Computed values

crystal	symmetry	case	functional	result
CaSO2	Aea2	-	DFT (PBEsol)	average ε∞ 4.502; polarization-averaged long-wavelength refractive index 2.122
MgPtPd2	P4/mmm	+2% biaxial strain in the (001) plane	DFT (r2SCAN)	electronic density of states near the Fermi level (within about 0.2 eV) 0.876 states/eV per atom; mean Fermi speed 3.919 10⁵ m/s; energy relative to the unstrained structure 3.932 meV/atom; average in-plane stress (tensile positive) 2.204 GPa
La2IrAg	P4/mmm	-	hybrid DFT (HSE06)	incompressibility 79 GPa
OsSi4P4	P1	-3% uniaxial strain along [010]	PET-OMat-S+D3(BJ) (machine-learned potential)	atomic volume 16 Å3/atom